Compound & Space group & System & Theory & Remark & Isotropic ¹H hyperfine coupling a [MHz] & Axial ¹H hyperfine coupling b (A∥ = a + 2b) [MHz] & Net spin on the atom (in its Voronoi cell) [electrons] \\
\hline
HfO2 & Pca21 & Ti on Hf's site next to interstitial H, charge +2, spin 1/2, about C1 symmetry, nucleus: H with 1 O at 0.97 Å, 1 Ti at 2.33 Å and 1 Hf at 2.48 Å, part of the defect, 3.38 Å from the atom with the most spin & DFT-HSE06 & the electron may be partly the host's own & -0.13 & 1.69 & 0.000 \\
α-alumina & - & $\mathrm{H_{i}}$-$\mathrm{Ca_{Al}}$ pair, charge -1, spin 1/2, about C1 symmetry, nucleus: H with 2 Al at 1.91 to 1.99 Å and 6 O at 1.98 to 2.15 Å, part of the defect and with the most spin & PBEsol on HSE06 geometries & this charge is never the stable one & 1262 & 7.28 & 0.610 \\
anatase titanium dioxide & I4$_{1}$/amd & $\mathrm{H_{i}}$-$\mathrm{Y_{Ti}}$ pair, charge +1, spin 1/2, about Cs symmetry, nucleus: H with 1 O at 0.97 Å, part of the defect, 4.98 Å from the atom with the most spin & DFT-HSE06 & a lower, rearranged state exists & -0.01 & 0.56 & 0.000 \\